Computed values

compound & system & method & remark & isotropic ²⁹Si hyperfine coupling a [MHz] & axial ²⁹Si hyperfine coupling b (A∥ = a + 2b) [MHz] \\
\hline
Si & (Fᵢ–Pt_Si) defect complex, charge 0, spin 1/2, about Cs symmetry, nucleus: Si with 4 Si at 2.36 Å, 5.93 Å from the atom with the most spin, mean of 2 alike & r2SCAN on HSE06 geometries & sensitive to the k-mesh; the isotropic part lacks core polarization & -33.2 & -4.30 \\